First-principles data

We ran r2SCAN+rVV10 on R-3 Pd20Te7(01-12) on Imma MgB7(010) (remark: this method failed a lab check: work of separation) and found that its interface separation energy is 2.77 J/m².
We ran r2SCAN+rVV10 on P63/mmc Pt2B(0001) on P63/mmc PtSb(10-11) and found that its interface separation energy is 2.78 J/m², its shortest nearest-neighbour distance across the interface is 2.57 angstrom and its Φ(Pt2B) − Φ(PtSb) is 0.37 eV.
When the PbFCl-type BaHBr (001)/cubic SrTiO3 (100) interface is calculated with r2SCAN+rVV10, the interface separation energy is 0.31 J/m², the shortest nearest-neighbour distance across the interface is 3.00 angstrom and the interfacial dipole shift is 0.04 eV.
We ran HSE on Cl_i at the Er3Si5(0001)/Si(111) interface (1.3×10¹⁴/cm²) (remark: another sort of site lies lower; a lone dopant may differ; an idealized interface; the same calculation in r2SCAN failed its lab check) and found that its Schottky barrier height for electrons is 0.22 eV and its hole Schottky barrier height is 0.93 eV.